The band of the O-H stretch of OH bonded to Hf (the 2nd highest in wavenumber of 3 such; one mode per cell) at the reacting site before the step Hf-O-H* + GaMe3 → Hf-O-GaMe2* + CH4 (earlier: HfCl4 binds at O-H and loses Cl as HCl, then H2O replaces the grafted group's Cl with OH, releasing HCl (three times)) on α-cristobalite SiO2(101) with 4.9 single silanols per nm² (1.6 nm² cell) was studied in rev-vdW-DF2 (remark: not checked against measurements), where its IR band intensity per simulation cell (electric field along the surface normal) equals 0.6 km/mol.

Within HSE06 ΔSCF on r2SCAN+rVV10 geometries, a C atom (bonded to H, 2 C and Ru; C-C 1.42 to 1.52 Å, C-Ru 2.23 Å; one of 2 alike) of intact adsorbed RuCp2 on clean (10-10)-oriented GaN surface (coverage 1.01 per nm²) (remark: not checked against measurements; partly dissociated, with a bond stretched by over 18%) is found to have a core-level C 1s binding-energy shift (relative to C bonded to H, 2 C and Ru in gaseous RuCp2) of -1.32 eV.

Within rev-vdW-DF2//r2SCAN+rVV10, a neutral S atom on Si's site in bromine-passivated silicon (001) surface with 2×1 periodicity (2.36 nm² cell) (remark: r2SCAN+rVV10 missed its lab check; includes a rearrangement of the surface) is found to have a segregation energy from the ninth to the third atomic layer (under a dimer row), negative if favourable of -0.25 eV.

Within ωB97M-V//r2SCAN+rVV10, the etch reaction AgCl(s) + PMe3(g) → AgCl(PMe3)(g) of solid AgCl in Fm-3m (remark: only r2SCAN+rVV10 has a lab check's verdict) is found to have an overall reaction energy per removed atom of 0.56 eV.

Within r²SCAN, an O atom (bonded to 1 In and 2 Ga at 1.83 to 2.16 Å) in non-crystalline In-Ga oxide of metal composition In:Ga = 1:1 (defect-free, quenched sample 8) (remark: such values missed their lab check; a learned potential made the glass) is found to have a NQCC C_Q for ¹⁷O of 5.19 MHz and an EFG asymmetry parameter η of 0.03.

the reaction H2O2* → 2 OH* on Rh(111) precovered with 2.5 Me-amd per nm² (1.57 nm² cell, Me-amd: N,N'-dimethylacetamidinate) was studied in rev-vdW-DF2 (remark: this method missed its lab check on clean surfaces' barriers; any barrier to entering the layer is left out), where its TS energy vs. gas-phase reactant equals -0.80 eV.

an O atom in an interstitial position near the boundary between orthorhombic Hf0.5Zr0.5O2(100) and amorphous SiO2 (4.4 Å into the amorphous SiO2 from interface 1, bonded to 2 Si at charge 0, bonded to 2 Si at charge -2) was studied in r²SCAN (remark: one site in one model; the defect moves or rebonds away from this site; not converged with the cell's size; its depth differs with its charge; the same calculation in HSE06 missed its lab check), where its E(-1/-2) − E_v, orthorhombic Hf0.5Zr0.5O2 equals 3.77 eV.

Within HSE06, an O atom (bonded to 2 Ge at 1.74 to 1.77 Å with an angle of 128°; 3.2 Å from the defect's centre; 0.6 Å into the amorphous GeO2 from the interface) at a Ge dangling bond (backed by three Ge) with added F (charge 0; 0.7 Å into the Ge from the interface) in a stack of nitrided GeO2 on Ge(001) (remark: one small model of the interface) is found to have a ground-state O partial charge from intrinsic atomic orbitals of -0.82 e.

A defect pair of selenium on a lattice site and tellurium on a lattice site (Se_Si–Te_Si) in c-elemental silicon (charge +2, atom: Se with 3 Si at 2.40 Å, part of the defect) was studied in r2SCAN ΔSCF (remark: such values missed their lab check, which had only other elements; one k-point can split like atoms by about 0.3 eV), where its initial-state component of the Se 3d XPS chemical shift, referenced to selenium substituting for silicon in the 0 charge state equals 0.11 eV.

A Ga atom (neighbours O at 1.85, 1.86, 1.90 and 2.21 Å; H at 1.67 Å; nearest metal Ga at 2.94 Å; 1.67 Å from the defect) at an O vacancy holding two H (charge 0; as two H on metals; the missing O was bonded to 3 Ga; nearest metals Ga at 1.9 Å, Ga at 1.9 Å, Ga at 2.1 Å, Ga at 3.1 Å and Ga at 3.6 Å) in amorphous In-Ga oxide (In:Ga = 1:5) was studied in r²SCAN (remark: such values missed their lab check; a learned potential made the glass), where its ⁷¹Ga quadrupolar coupling constant C_Q equals 14.7 MHz and its EFG asymmetry parameter η equals 0.79.

A titanium vacancy defect (Vac_Ti) in antiferrodistortive strontium titanium oxide (net spin 0 μB at charge -2 and 1 μB at charge -3, in a metastable form at charge -2) was studied in HSE06 (remark: one charge is never the lowest (negative U); one vibration describes it poorly; depends on the cell's size; may include a distortion of the host itself; from an extrapolated curve; such values missed their lab check), where its S (q = -2, from the q = -3 geometry) equals 57 and its S (q = -3, from the q = -2 geometry) equals 150.

the first intermediate in the aqueous cleavage of the Ge-Ge bond of Ge(OH)2F-GeH3 (a cluster model of germanium) by OH⁻ (3 further explicit waters, etchant at 1 mol/L, associative path; at this point: adduct) was studied in B3LYP-D4/C-PCM, where its Ge–Ge distance to the leaving group equals 2.438 Å.

Within TASK, nitrogen vacancy near the Al2SiO5/GaN(0001) interface (0.8 Å into the GaN from interface 2, the N face, (000-1), of GaN against Al2SiO5, at a site bonded to 3 Ga + 1 Si) (remark: one site in one model; shallow levels aren't counted; includes a wider rearrangement of the stack) is found to have a thermodynamically stable charge state for E_F at the GaN valence band maximum of 3 e and an equilibrium charge state with E_F at the conduction band edge of GaN of -1 e.

The removal of one surface atom as AlCl3(g) on Cl-covered AlN(10-10) at a coverage of 6.5 Cl atoms/nm², starting from the clean surface (0.93 nm² cell) was studied in RPBE//r2SCAN+rVV10 (remark: not checked against measurements; a rebuilt layer, which a real surface needn't reach; an upper bound), where its ΔE_rem (minimum over sites found, any ligands supplied by the surface) equals 4.22 eV.

Within RPBE + harmonic transition-state theory on rescaled r2SCAN geometries and vibrations, argon diffusing interstitially in iridium (Ir) in Fm-3m, #225 (remark: not checked against measurements; the small cell strains the interstitial, raising its energy; the small cell strains the saddle, raising its energy; most of the impurity would be trapped at vacancies, so a measured diffusivity would be lower) is found to have a log10 of the diffusion coefficient in m²/s at 100 °C of -17.3, a log10 of the diffusion coefficient in m²/s at 400 °C of -12.3, a log10 of the diffusion coefficient in m²/s at 800 °C of -9.9, a diffusion activation energy Q (from the slope of the Arrhenius plot at 400 °C) of 0.84 eV and a base-10 logarithm of the Arrhenius prefactor for diffusion in m²/s at 400 °C of -6.0.

Within r²SCAN, a Zn atom (with a share of the trapped electrons; neighbours O at 1.93, 2.08 and 2.13 Å; nearest metal Zn at 2.46 Å; 1.64 Å from the defect) at an O vacancy with one H 2.7 Å away (charge -1; as H on metal; the missing O was bonded to 1 In and 3 Zn; the metals nearest to the vacant site are Zn at 1.6 Å, Zn at 1.8 Å, In at 2.0 Å, Zn at 2.2 Å and Zn at 3.1 Å) in amorphous oxide with a metal composition of In:Ga:Zn = 5:1:6 (remark: such values missed their lab check; a learned potential made the glass; it may ionize in a larger cell; metals trap two of the electrons, and in HSE06 such forms are almost never as stable as charge +1) is found to have a QCC C_Q for Zn-67 of -17.0 MHz and an EFG asymmetry parameter η of 0.79.

a CuInP2S6-type monolayer of CuGaP2S6 at the transition state of uniform polarization reversal (the polar form is taken with its dipole pointing up, in an applied vertical field D/ε0, positive upward, atoms held fixed) was studied in PBEsol (remark: not checked against measurements), where its energy relative to its polar form at -2 V/nm equals 173.84 meV per 10-atom cell, its energy relative to its polar form at -1 V/nm equals 181.03 meV per 10-atom cell, its energy relative to its polar form at -0.4 V/nm equals 185.42 meV per 10-atom cell, its energy relative to its polar form at 0 V/nm equals 188.37 meV per 10-atom cell, its energy relative to its polar form at 0.4 V/nm equals 191.35 meV per 10-atom cell and its energy relative to its polar form at 1 V/nm equals 195.87 meV per 10-atom cell.

Within LC-ωPBE-D3(BJ)/SMD//B3LYP-D4, HBr-mediated Al–N bond scission in the AlN model cluster Al(OH)2(H2O)-NHAl(OH)2(H2O) in water (3 further explicit waters, etchant at 1 mol/L, its parts already together, an alternative to the lowest path found, direct path with no adduct) (remark: this method missed its lab check; the metal has fewer neighbors than in many solids, so may react far more easily than its film; the metal may hold too few waters; ωB97M-V's barriers on metals are below measured ones; forms with a further bridge, which can be much lower, were left out) is found to have a ΔG‡ at 25 °C (maximum rise in G from the reactants or any prior minimum) of 78.8 kJ mol⁻¹.

a Ga dangling bond back-bonded to three N atoms near the interface of SiO2 on the polar faces of Al0.25Ga0.75N (0.6 Å into the Al0.25Ga0.75N from interface 1, the metal face, (0001), of Al0.25Ga0.75N against SiO2, total charge 0, reaction: among the atoms of Ga• + HF, a step that breaks F-H and forms Al-F and O-H) was studied in HSE06 (remark: one path at one site in one model; an end point may not be fully relaxed; the path dips below its end; not checked against measurements), where its FS energy referenced to the separated reactants, neutral dangling bond and gas-phase HF equals -1.46 eV.

Within ωB97M-V//ωB97X-D3(BJ) (ωB97X-V for some structures), the gas-phase silylation Ni(dmap)2 + SiH2Cl2 → Ni(SiHCl2)(dmap) + Hdmap (Hdmap: 1-dimethylamino-2-propanol, dmap: 1-dimethylamino-2-propoxide) is found to have an Eckart tunneling correction factor at 100 °C for the highest transition state on the triplet path of 1, an Eckart tunneling correction factor at 200 °C for the highest transition state on the triplet path of 1, an Eckart tunneling correction factor at 300 °C for the highest transition state on the triplet path of 1 and an Eckart tunneling correction factor at 400 °C for the highest transition state on the triplet path of 1.

Within r2SCAN on r2SCAN+rVV10 geometries, an O atom (in CHO2; bonded to C, and to 2 Y of the surface) of reacted HCOOH (split into CHO2 (on Y) and H (on O)) on hydroxylated bixbyite Y2O3(111), with 3.1 bridging OH per nm² (coverage 0.52 per nm²) (remark: other products may be lower) is found to have a ground-state q_Bader(O) of -1.32 e, a final-state partial charge on O from Bader analysis, including the charge of the core hole of -0.75 e and an adsorbate Bader electron gain in the core-hole state (overstates charge transfer) of 0.15.

Within r²SCAN, a Ga atom (bonded to 4 O at 1.84 to 1.88 Å) (the higher in coupling of 2 such) in amorphous In-Ga oxide (In:Ga = 1:2) (defect-free, quenched sample 8) (remark: such values missed their lab check; a learned potential made the glass) is found to have a ⁷¹Ga quadrupolar coupling constant C_Q of 7.3 MHz and an EFG asymmetry parameter η of 0.48.

A substitutional cobalt impurity at the lithium site (Co_Li) in ferroelectric lithium metatantalate in R3c, #161 was studied in r²SCAN, where its no. of unpaired e⁻ (charge +5) equals 3, its no. of unpaired e⁻ (charge +4) equals 2, its no. of unpaired e⁻ (charge +3) equals 1, its no. of unpaired e⁻ (charge +2) equals 0.0, its no. of unpaired e⁻ (charge +1) equals 3 and its no. of unpaired e⁻ (charge 0) equals 2.

O interstitial near the Si2N2O–Si(001) interface (3.8 Å into the Si from interface 2, bonded to 2 Si at charge 0, Fermi level at the VBM of Si, against O2 molecules) was studied in HISS (remark: one site in one model; not checked against measurements), where its defect formation energy in charge state 0 equals -3.36 eV.